Calculated properties

| compound | symmetry | method | result |
|---|---|---|---|
| La3Pt2Zn2Ge4 | Immm | r2SCAN | principal EFG component V_zz at the Zn site -3.23 ×10²¹ V/m²; (V_xx − V_yy)/V_zz at the Zn site 0.34; magnitude of C_Q(Zn) 9.54 MHz; highest ν_NQR(Zn) 2.80 MHz |
| Ca3NiPd8 | R-3m | r2SCAN | principal EFG component V_zz at the Ni site -0.21 ×10²¹ V/m²; (V_xx − V_yy)/V_zz at the Ni site 0.00; magnitude of C_Q(Ni) 0.835 MHz; highest ν_NQR(Ni) 0.417 MHz |
| C12H9ClN4OS | P-1, triclinic | r2SCAN+rVV10 | principal EFG component V_zz at the O site -16.6 ×10²¹ V/m²; (V_xx − V_yy)/V_zz at the O site 0.11; magnitude of C_Q(O) 10.3 MHz; highest ν_NQR(O) 3.08 MHz; principal EFG component V_zz at the S site -21.5 ×10²¹ V/m²; (V_xx − V_yy)/V_zz at the S site 0.82 |
| Hf8C4N | R-3m | r2SCAN | principal EFG component V_zz at the N site -0.69 ×10²¹ V/m²; (V_xx − V_yy)/V_zz at the N site 0.00; magnitude of C_Q(N) 0.340 MHz; highest ν_NQR(N) 0.255 MHz |
| GaCr3Nb2 | R-3m, rhombohedral | r2SCAN | principal EFG component V_zz at the Nb site -1.56 ×10²¹ V/m²; (V_xx − V_yy)/V_zz at the Nb site 0.00; magnitude of C_Q(Nb) 12.0 MHz; highest ν_NQR(Nb) 2.01 MHz; principal EFG component V_zz at the Cr site 3.43 ×10²¹ V/m²; (V_xx − V_yy)/V_zz at the Cr site 0.09 |
| Ba2Ta15O32 | R-3 | r2SCAN | principal EFG component V_zz at the Ba site -2.52 ×10²¹ V/m²; (V_xx − V_yy)/V_zz at the Ba site 0.00; magnitude of C_Q(Ba) 14.4 MHz; highest ν_NQR(Ba) 7.19 MHz |
| Na3TiF8 | Cmcm | r2SCAN | principal EFG component V_zz at the Ti site -1.45 ×10²¹ V/m²; (V_xx − V_yy)/V_zz at the Ti site 0.82; magnitude of C_Q(Ti) 8.66 MHz; highest ν_NQR(Ti) 1.72 MHz |
| SrCe2Se2F4 | I4/mmm | r2SCAN | principal EFG component V_zz at the Sr site -0.89 ×10²¹ V/m²; (V_xx − V_yy)/V_zz at the Sr site 0.20; magnitude of C_Q(Sr) 6.57 MHz; highest ν_NQR(Sr) 1.09 MHz; principal EFG component V_zz at the Se site -4.47 ×10²¹ V/m²; (V_xx − V_yy)/V_zz at the Se site 0.08 |
| Pd8GeTe2 | C2/m, monoclinic | r2SCAN | principal EFG component V_zz at the Ge site 6.33 ×10²¹ V/m²; (V_xx − V_yy)/V_zz at the Ge site 0.71; magnitude of C_Q(Ge) 30.0 MHz; highest ν_NQR(Ge) 4.79 MHz; principal EFG component V_zz at the Te site 5.48 ×10²¹ V/m²; (V_xx − V_yy)/V_zz at the Te site 0.77 |
| Mg3Ni2PdIn3 | P-62m | r2SCAN | principal EFG component V_zz at the In site 5.02 ×10²¹ V/m²; (V_xx − V_yy)/V_zz at the In site 0.25; magnitude of C_Q(In) 93.6 MHz; highest ν_NQR(In) 15.5 MHz |
| GaPtV | P2_1/m, monoclinic | r2SCAN | principal EFG component V_zz at the V site -0.49 ×10²¹ V/m²; (V_xx − V_yy)/V_zz at the V site 0.27; magnitude of C_Q(V) 0.619 MHz; highest ν_NQR(V) 0.132 MHz; principal EFG component V_zz at the Ga site -5.33 ×10²¹ V/m²; (V_xx − V_yy)/V_zz at the Ga site 0.01 |
| BaSrMg2Bi4 | I4mm | r2SCAN+rVV10 | principal EFG component V_zz at the Ba site 0.51 ×10²¹ V/m²; (V_xx − V_yy)/V_zz at the Ba site 0.00; magnitude of C_Q(Ba) 2.91 MHz; highest ν_NQR(Ba) 1.45 MHz; principal EFG component V_zz at the Sr site 0.68 ×10²¹ V/m²; (V_xx − V_yy)/V_zz at the Sr site 0.00 |
| Ti4GaN3 | P6_3/mmc, hexagonal | r2SCAN | principal EFG component V_zz at the Ga site -14.6 ×10²¹ V/m²; (V_xx − V_yy)/V_zz at the Ga site 0.00; magnitude of C_Q(Ga) 60.3 MHz; highest ν_NQR(Ga) 30.1 MHz |
| FeDyB4 | Pbam, orthorhombic | r2SCAN | principal EFG component V_zz at the Fe site -1.12 ×10²¹ V/m²; (V_xx − V_yy)/V_zz at the Fe site 0.65 |
| Y2PtGe6 | Cmce | r2SCAN | principal EFG component V_zz at the Y site -3.38 ×10²¹ V/m²; (V_xx − V_yy)/V_zz at the Y site 0.38 |
| TiRuAs | P-62m | r2SCAN | principal EFG component V_zz at the Ti site -2.04 ×10²¹ V/m²; (V_xx − V_yy)/V_zz at the Ti site 0.39; magnitude of C_Q(Ti) 12.2 MHz; highest ν_NQR(Ti) 2.58 MHz; principal EFG component V_zz at the Ru site -3.06 ×10²¹ V/m²; (V_xx − V_yy)/V_zz at the Ru site 0.76 |